First-principles data

monoclinic CaBiS2Cl (C2/m), (100) surface plane, 6.6 Å film
functional: r2SCAN
specific surface energy: 0.42 J/m^2

orthorhombic CuSbSe (Pnma), (010) surface plane, 10.2 Å film
functional: MACE-MPA-0 (machine-learned potential)
specific surface energy: 0.27 J/m^2

monoclinic Ga5NPAs3 (Cm), (010) surface plane, 7.6 Å film
functional: HSE06
specific surface energy: 0.58 J/m^2

orthorhombic Au8AgIn2 (Immm), (001) surface plane, 17.7 Å film
functional: HSE06
remark: doubtful: it includes the strain energy of another functional's geometry
specific surface energy: 0.84 J/m^2

monoclinic LiBaGaP2 (C2/m), (110) surface plane, 7.6 Å film
functional: PET-OMat-S (machine-learned potential)
specific surface energy: 0.78 J/m^2

SrAg2Te2 (P-3m1), (10-11) surface, 3.5 Å film
functional: LDA
remark: doubtful: it includes the strain energy of another functional's geometry
specific surface energy: 0.44 J/m^2

hexagonal Y6AlTe2 (P-62m), (10-10) surface plane, 21.3 Å film
functional: N12
remark: doubtful: it includes the strain energy of another functional's geometry
specific surface energy: 0.74 J/m^2

cubic LaNiBi (F-43m), (110) surface plane, 7.0 Å film
functional: HSEsol
remark: doubtful: it includes the strain energy of another functional's geometry
specific surface energy: 1.08 J/m^2

tetragonal CoPt2Ni (P4/mmm), (110) surface plane, 7.5 Å film
functional: EAM (force field)
specific surface energy: 2.52 J/m^2

body-centered cubic vanadium, (11-20) surface plane, 10.7 Å film
functional: HSE06
remark: doubtful: it includes the strain energy of another functional's geometry
specific surface energy: 2.61 J/m^2
measured: V (bcc, Im-3m): mean surface energy = 2.5 J/m²

Co2Cu2Al (I4/mmm), (101) surface, 8.2 Å film
functional: PET-OMat-S (machine-learned potential)
specific surface energy: 1.86 J/m^2

monoclinic lanthanum diselenide (P21/c), (001) surface plane, 4.2 Å film
functional: HISS+SOC
remark: doubtful: it includes the strain energy of another functional's geometry
specific surface energy: 0.44 J/m^2

rhombohedral Sc2BiS (R-3m), (11-20) surface plane, 3.8 Å film
functional: HISS
remark: doubtful: it includes the strain energy of another functional's geometry
specific surface energy: 0.72 J/m^2

monoclinic Au5Ag2 (C2/c), (110) surface plane, 9.3 Å film
functional: PBEsol
specific surface energy: 1.16 J/m^2

trigonal BaMgAu2Zn2 (P-3m1), (10-10) surface plane, 7.8 Å film
functional: r2SCAN
specific surface energy: 0.82 J/m^2

monoclinic MgCu2SiSe3Te (Cm), (010) surface plane, 12.2 Å film
functional: LDA
remark: doubtful: it includes the strain energy of another functional's geometry
specific surface energy: 0.76 J/m^2

Cu3Au-type PtNi3, (311) surface plane, 6.5 Å film
functional: r2SCAN
specific surface energy: 2.32 J/m^2

monoclinic AgCd2GaSe4 (Cm), (010) surface plane, 6.3 Å film
functional: HSE06
specific surface energy: 0.25 J/m^2

monoclinic FePdNi4 (C2/m), (100) surface plane, 11.3 Å film
functional: HSE06
remark: doubtful: it includes the strain energy of another functional's geometry
specific surface energy: 1.76 J/m^2

Ruddlesden-Popper strontium orthotitanate (I4/mmm), (001) surface plane, 12.5 Å film
functional: rigid-ion Morse (force field)
specific surface energy: 0.68 J/m^2

monoclinic Ba2RuO2Se2 (C2/m), (010) surface plane, 4.0 Å film
functional: HSE06
remark: doubtful: it includes the strain energy of another functional's geometry
specific surface energy: 0.54 J/m^2

orthorhombic strontium carbonate (Ama2), (110) surface plane, 5.4 Å film
functional: r2SCAN
specific surface energy: 0.50 J/m^2

tetragonal Al4PAs2Sb (I-42m), (100) surface plane, 5.7 Å film
functional: PBEsol
specific surface energy: 0.47 J/m^2

CoNi2Al2 (I4/mmm), (001) surface, 7.2 Å film
functional: LDA
remark: doubtful: it includes the strain energy of another functional's geometry
specific surface energy: 2.71 J/m^2

Rb4HfTe4 (I-42m), (110) surface, 5.2 Å film
functional: PET-MAD-S 1.6 (machine-learned potential)
specific surface energy: 0.25 J/m^2

VPd (P4/nmm), (001) surface, 11.9 Å film
functional: HISS
remark: doubtful: it includes the strain energy of another functional's geometry
specific surface energy: 1.80 J/m^2

hexagonal YbHg3 (P63/mmc), (10-10) surface plane, 11.2 Å film
functional: r2SCAN
specific surface energy: 0.60 J/m^2

Ga2Al3AsSb4 (Cm), (010) surface, 4.3 Å film
functional: sX-LDA
remark: doubtful: it includes the strain energy of another functional's geometry
specific surface energy: 0.59 J/m^2

ZrIrAs (P-6m2), (11-20) surface, 10.8 Å film
functional: LDA
remark: doubtful: it includes the strain energy of another functional's geometry
specific surface energy: 2.15 J/m^2

trigonal CoCu2Al3 (P3m1), (11-20) surface plane, 6.8 Å film
functional: EAM (force field)
specific surface energy: 1.42 J/m^2

Y2CuAl3 (P3m1), (11-20) surface, 8.9 Å film
functional: HSE06
remark: doubtful: it includes the strain energy of another functional's geometry
specific surface energy: 1.43 J/m^2

hexagonal Ca2Cu2PAs (P-6m2), (11-20) surface plane, 6.1 Å film
functional: BEEF-vdW
specific surface energy: 1.05 J/m^2